Calculated properties

crystal & method & remark & BDE at 0 K [eV] \\
\hline
the gas-phase dissociation TiF4 → TiF3 + F & B2GP-PLYP-D3(BJ)//ωB97X-D3(BJ) & not checked against measurements & 5.71 \\